DFT results

When Zn_Si-C_Si in diamond cubic elemental silicon in Fd-3m, no. 227 (charge 0, spin 1, about C3v symmetry, nucleus: Si with 4 Si at 2.35 to 2.37 Å, 3.86 Å from the atom with the most spin, mean of 6 alike) is calculated with HSE06, the local spin population from Voronoi analysis is 0.035 electrons, the s-orbital spin population in the atom's PAW sphere is 0.002 electrons, the net p-electron spin within the atom's projector augmented-wave sphere is 0.015 electrons and the d-orbital spin population in the atom's PAW sphere is 0.001 electrons.